First-principles data

| formula | space group | method | remark | result |
|---|---|---|---|---|
| YLuSi₂O₇ | C2, #5 | DFT (PBEsol) | - | hole eff. mass (directional harmonic avg.) 2.553 m_e; Hill-averaged shear modulus G_H 62.44 GPa; aggregate Young's modulus Y (VRH) 164.3 GPa; Γ-point frequency of the computational cell's topmost phonon branch 1062 cm^-1; enthalpy of mixing ΔH_mix from the C2/m end members Y₂Si₂O₇ and Lu₂Si₂O₇ -0.396 meV/atom; Poisson's ratio (Hill) 0.316 |
| MgGeSe₂ | P6₃mc, #186 | r2SCAN+rVV10 | - | hole eff. mass (directional harmonic avg.) 0.763 m_e |
| strontium zincate | R3̄m, #166 | r2SCAN meta-GGA | doubtful | hole eff. mass (directional harmonic avg.) 1.105 m_e |
| CaSiF6 | Fm-3m | DFT (PBEsol) | doubtful | hole eff. mass (directional harmonic avg.) 4.688 m_e |
| MgZnGeO₄ | Cmc2₁, #36 | DFT-LDA | - | hole eff. mass (directional harmonic avg.) 1.519 m_e |
| Cs₂Te₅ | C2/m, #12 | AM05 | - | hole eff. mass (directional harmonic avg.) 0.422 m_e |
| ordered Mg₀.₂Cd₀.₈Te | I4̄, #82 | r2SCAN meta-GGA | - | hole eff. mass (directional harmonic avg.) 0.268 m_e; Hill-averaged shear modulus G_H 13.92 GPa; aggregate Young's modulus Y (VRH) 37.37 GPa; single-crystal elastic constant C11 54.83 GPa; single-crystal elastic constant C12 30.04 GPa; single-crystal elastic constant C13 34.06 GPa |
| Ga2Al3P4As | Imm2 | DFT (PBEsol) | - | hole eff. mass (directional harmonic avg.) 0.267 m_e; Hill-averaged shear modulus G_H 46.89 GPa; aggregate Young's modulus Y (VRH) 118.4 GPa; Poisson's ratio (Hill) 0.262; estimated Vickers hardness (empirical correlation) 7.080 GPa |